{"compound": "ordered W0.5Mo0.5SeTe", "space_group": "Pmn2_1", "method": "r2SCAN+D3(BJ)", "formation energy [eV/atom]": -0.4}
{"compound": "Sn3S2Se4", "space_group": "C2/m", "system": "2D sheet, 1 ML", "method": "DFT (LDA)", "formation energy [eV/atom]": -0.3}